formula; symmetry; theory; magnetic moment [μB per atom]
tetragonal KFe2Se2; I4/mmm; DFT-PBEsol; 0.00